aminated m-HfO2(001) with 3.8 bridging NH2/nm² and 3.8 bridging OH/nm², surface Hf atom (bonded to 5 O and N, and to N of the adsorbate; 1.1 Å below the adsorbate-free surface's top heavy atom) beside intact adsorbed Hf(NMe2)4, adsorbed at a surface density of 0.95 × 10¹⁴ per cm²
functional: HSE06 ΔSCF on r²SCAN+rVV10 geometries
remark: its lab check passed, but had no case like this; the surface is metastable, as it has a lower form; at best metastable, as a reacted form is lower; less sure, as electrons probably drifted into a level that the hole pulls down; less sure for a transition metal in a compound
Hf 4f7/2 chemical shift referenced to the substrate's own Hf 4f7/2 line: -0.03 eV